Simulation summary

We ran r²SCAN on VRhGa2 in P4/mmm and found that its unscreened plasma energy of the conduction electrons is 2.94 eV, its energy of the lowest plasmon mode is 18.66 eV, its solar absorptance α$_s$ (opaque) is 45 %, its daylight transmittance of a 10 nm film is 22 %, its width of the hyperbolic region is 0.00 eV and its average interband ε₂ between 800 and 2500 nm is 31.
When PdRuLaSi$_2$ in I$\bar{4}$m2 is calculated with r²SCAN, the unscreened plasma energy of the conduction electrons is 3.94 eV, the lowest unscreened intraband plasma energy over electric-field directions is 3.37 eV, the energy of the lowest plasmon mode is 15.14 eV, the −Re(ε)/Im(ε) at a wavelength of 633 nm is 0.11, the solar absorptance α$_s$ (opaque) is 46 % and the daylight transmittance of a 10 nm film is 32 %.
When Ta2PtGa3 in P63/mmc is calculated with r²SCAN, the unscreened plasma energy of the conduction electrons is 3.19 eV, the lowest unscreened intraband plasma energy over electric-field directions is 2.93 eV, the energy of the lowest plasmon mode is 18.35 eV, the solar absorptance α$_s$ (opaque) is 46 %, the daylight transmittance of a 10 nm film is 23 % and the width of the hyperbolic region is 0.00 eV.
When Cu$_2$Pt$_6$B in Fm$\bar{3}$m is calculated with r²SCAN, the unscreened plasma energy of the conduction electrons is 4.80 eV, the −Re(ε)/Im(ε) at a wavelength of 633 nm is 0.73, the solar absorptance α$_s$ (opaque) is 30 %, the daylight transmittance of a 10 nm film is 26 % and the average interband ε₂ between 800 and 2500 nm is 61.